Calculated properties

## Sc5SiSe4, thin (100)-oriented layer, roughly 9 Å in thickness, corresponding to a {310} face of the cubic parent
r2SCAN results
density of states within about 0.2 eV of the Fermi energy: 0.489 states/eV per atom

## Li5Tl2 (R-3m)
r²SCAN+D3(BJ) results
density of states within about 0.4 eV of the Fermi energy: 0.331 states/eV per atom

## In2AgAu6Sb (Cm), point defect Sn_In (10-fold site), substitution level 1/6
HSE06 results
remark: doubtful: it includes the strain energy of another functional's geometry
substitution energy E_sub: 0.4 eV

## AlCuY (P31m)
optB88-vdW results
density of states within about 0.4 eV of the Fermi energy: 0.588 states/eV per atom

## NiGe (P4/nmm)
r2SCAN results
density of states within about 0.2 eV of the Fermi energy: 0.295 states/eV per atom
avg. Fermi velocity vF: 6.322 10⁵ m/s

## BiNiLa3 (R-3m)
N12 results
calculated bandgap: 0.0 eV

## In5GaP4Sb2 (Cm), neutral Sb-on-In antisite (site 3 of 5), 36-atom cell, from the pure elements
r²SCAN+D4 results
remark: doubtful: it includes the strain energy of another functional's geometry
energy of formation: 2.0 eV

## Zn2Ba4PNAs2 (Pm)
PBEsol+D3(BJ) results
harmonic mean of the directional hole effective masses: 0.243 m₀

## AuAgPd4Cr2 (I4/mmm)
optB86b-vdW results
calculated bandgap: 0.0 eV

## ordered HfS1.75Se0.25 (Cm), two-dimensional structure, 1-layer
r²SCAN+D3(BJ) results
VBM depth below vacuum: 6.5 eV

## 2H-TaS2 (P63/mmc), Pb substituting for Ta, 1 in 8
HSE06+D3(BJ) results
remark: doubtful: it includes the strain energy of another functional's geometry
substitution energy E_sub: 5.6 eV

## Gd2O3, (0001) film, about 12 Å thick, with S for the outermost O
LAK results
VBM depth below vacuum: 7.8 eV

## AlGa3BAs5 (Cm), (010) facet, slab thickness = 5.8 Å
MACE-MPA-0 (machine-learned potential) results
E_surf: 0.5 J/m^2

## Al4Ni3Co (C2/m)
HSE06 results
density of states within about 0.4 eV of the Fermi energy: 0.228 states/eV per atom
spin polarization P close to the Fermi level: -3.05 %
largest atomic spin magnetic moment: 1.441 μ_B

## Y4AsTe3 (Cmmm), point defect V_Te^{0} (site 2 of 2), periodic cell with 32 atoms
r2SCAN results
average nearest-neighbor outward relaxation at the defect site: -0.140 Å
largest displacement magnitude among host-lattice atoms: 0.149 Å

## θ-TaN (P-6m2), Ba substituting for Ta, 1 in 18
r²SCAN+SOC results
remark: doubtful: it includes the strain energy of another functional's geometry
substitution energy E_sub: 8.4 eV

## Mg2HfIn (P4/mmm), neutral Mg vacancy, 32-atom cell
r2SCAN results
average nearest-neighbor outward relaxation at the defect site: -0.033 Å
largest displacement magnitude among host-lattice atoms: 0.119 Å

## CsI2Br (Pnma), (001) facet, slab thickness = 9.7 Å
HSE06 results
VBM depth below vacuum: 6.7 eV

## AlFeRuTa (F-43m), (110) facet, slab thickness = 8.5 Å
r²SCAN+rVV10 results
E_surf: 3.1 J/m^2

## AlPd2Sr (P63/mmc), (10-10) facet, slab thickness = 7.5 Å
PBEsol results
calculated bandgap: 0.0 eV

## FeRbCs2F6 (Fm-3m), (110) facet, slab thickness = 6.5 Å
LDA results
electron affinity χ: 3.4 eV

## AlHf2 (I4/mcm), (100) facet, slab thickness = 10.1 Å
r2SCAN results
E_vac − EF: 3.2 eV

## delta-MoN (P63mc), point defect Cr_Mo (site 1 of 2), substitution level 1/16
WC results
remark: doubtful: it includes the strain energy of another functional's geometry
substitution energy E_sub: 0.1 eV

## alpha-AlLiSi2O6, (001) facet, slab thickness = 7.4 Å
r²SCAN+D3(BJ) results
E_surf: 1.8 J/m^2

## ordered Sc2Hf2.5Zr0.5Co2 (P1)
r²SCAN+rVV10 results
calculated bandgap: 0.0 eV

## PtIrLa3 (C2/m), (110) facet, slab thickness = 8.2 Å
PBEsol results
calculated bandgap: 0.0 eV

## Ga2Zn7Sc3 (C2/m), (100) facet, slab thickness = 12.7 Å
HSEsol results
E_vac − EF: 3.9 eV

## Zr4P3S (R-3m), neutral P-on-S antisite, 32-atom cell
OFR2 results
density of states within about 0.4 eV of the Fermi energy: 0.453 states/eV per atom

## Ac2SiBr2 (P-3m1)
r²SCAN+D3(BJ) results
a: 4.620 Å
lattice parameter c: 9.840 Å
density: 5.860 g/cc
⟨dNN⟩: 3.192 Å
average spacing between adjacent layers: 9.840 Å

## CuSrAs (P63/mmc), point defect Pb_Cu, substitution level 1/8
r²SCAN+rVV10 results
substitution energy E_sub: 1.8 eV

## LaPd2Al2 (P4/nmm)
HSE06 results
density of states within about 0.4 eV of the Fermi energy: 0.595 states/eV per atom

## wolframite-type NbGaO4, point defect Mo_Nb, substitution level 1/8
optPBE-vdW results
total spin moment per cell: 0.998 μ_B
largest atomic spin magnetic moment: 0.734 μ_B